DFT results

crystal & system & functional & remark & Ead (negative = bound) [eV] & ΔE_ads relative to the clean surface (positive = weaker adsorption) [eV] \\
\hline
Al(N(CH3)2)3 adsorbed on Al-terminated RuAl(100) precovered with 2.5 (Cp) per nm² & slab area 1.61 × 10⁻¹⁴ cm² per cell & RPBE//rev-vdW-DF2 & the same calculation in rev-vdW-DF2 missed its lab check on clean surfaces & 2.29 & 3.44 \\